B2GP-PLYP-D3(BJ)//ωB97X-D3(BJ) predicts that the gas-phase dissociative ionization e⁻ + SiMe2(NH2) → SiMe(NH2) + CH3⁺ + 2 e⁻ (remark: not checked against measurements) has a thermodynamic threshold (T = 0 K) of 11.84 eV. HSE gives Ta in an interstitial position (Ta_{i}) in monoclinic hafnium oxide (charge 0, spin 1/2, about C1 symmetry, nucleus: Hf with 7 O at 2.03 to 2.26 Å, 5.19 Å from the atom with the most spin) a spin-up minus spin-down electron count in the atom's Voronoi cell of 0.006 electrons and a N_d↑ − N_d↓ in the atom's PAW sphere of 0.006 electrons. r2SCAN-D4//ωB97X-D3(BJ) predicts that the gas-phase dissociative electron attachment e⁻ + SnMe3(CH2tBu) → SnMe2(CH2tBu)⁻ + CH3 (remark: not checked against measurements) has a thermodynamic threshold (T = 0 K) of 1.05 eV. r2SCAN on r2SCAN+rVV10 geometries gives a freestanding (011)-oriented monoclinic ZrO2 (P21/c) thin film with a thickness of 8 cation layers (with 3 H2O taken up on each face per 38 Å² cell) (remark: the same calculation in r2SCAN+rVV10 missed its lab check) a γ_surf (mean of both faces, relative to the crystal and free H2O at 0 K) of -0.23 J m-2 and a [E(slab + n H2O) − E(bare slab) − n E(H2O)]/n of -1.439 eV. RPBE//rev-vdW-DF2 gives RhHCl2 adsorbed on Rh(111) (remark: the same calculation in rev-vdW-DF2 missed its lab check) a formation energy referenced to solid Rh and gas-phase HCl and H2 of -0.66 eV. ωB97M-V//r2SCAN+rVV10 gives the reaction Hf(Me2amd)2* + 2 F* → Hf vacancy + HfF2(Me2amd)2(g) (Me2amd = N,N'-dimethylacetamidinate) at a top Hf atom (originally bonded to already come out onto the surface, 6.3 Å from its site, and has 6 F) on fluorinated monoclinic HfO2(-111), with 18.3 F per nm² (in a rebuilt form of the surface, 1.31 nm² cell) (remark: not checked against measurements; includes a rearrangement of the surface; the surface has many rebuilt forms, and lower ones may exist; the surface is metastable, as it has a lower form) an E_des of the etch product of 4.38 eV. ωB97X-D3(BJ) predicts that gaseous ZrOBr⁺ (singlet, cation of: bromooxozirconium) has a harmonic frequency 1 of 3 (lowest to highest) of 182 1/cm, a harmonic frequency 2 of 3 (lowest to highest) of 348 1/cm and a harmonic frequency 3 of 3 (lowest to highest) of 1076 1/cm. ωB97M-V/C-PCM//B3LYP-D4 gives the aqueous cleavage of the Si-O bond of SiF3-OPO(OH)2 (a cluster model of phosphosilicate glass) by HF with H3O⁺ (3 further explicit waters, etchant at 1 mol/L, its parts already together, associative path) (remark: this method missed its lab check) a ΔG_PC relative to isolated reactants (T = 25 °C) of 2.3 kJ mol⁻¹.